PBEsol with the coupling to phonons run on Pb₃TlAu₂ [No. 115] finished: Sommerfeld coefficient = 12.75 mJ/(mol K²)
PBEsol with the coupling to phonons run on ZrBeB [Immm] finished: Sommerfeld coefficient = 3.79 mJ/(mol K²)
PBEsol with the coupling to phonons run on LaTc2Ga2B [P4/mmm] finished: Sommerfeld coefficient = 11.27 mJ/(mol K²)
PBEsol with the coupling to phonons run on γ-Rh₂SrAs₂ finished: Sommerfeld coefficient = 10.95 mJ/(mol K²)
PBEsol with the coupling to phonons run on Ti₂CaN₃ [No. 164] finished: Sommerfeld coefficient = 6.35 mJ/(mol K²)
PBEsol with the coupling to phonons run on Tc2Al [I4/mmm] finished: Sommerfeld coefficient = 5.59 mJ/(mol K²)
PBEsol with the coupling to phonons run on Ni3Sn-type InTi₃ finished: Sommerfeld coefficient = 8.74 mJ/(mol K²)
PBEsol with the coupling to phonons run on In₂Nb₂TiLi [No. 99] finished: Sommerfeld coefficient = 16.43 mJ/(mol K²)
PBEsol with the coupling to phonons run on BeTiB [No. 187] finished: Sommerfeld coefficient = 3.52 mJ/(mol K²)
PBEsol with the coupling to phonons run on Nb2B2C [R-3m] finished: Sommerfeld coefficient = 7.64 mJ/(mol K²)
PBEsol with the coupling to phonons run on PtRa₂ [No. 166] finished: Sommerfeld coefficient = 2.97 mJ/(mol K²)
PBEsol with the coupling to phonons run on Ac2BiPo [R-3m] finished: Sommerfeld coefficient = 5.35 mJ/(mol K²)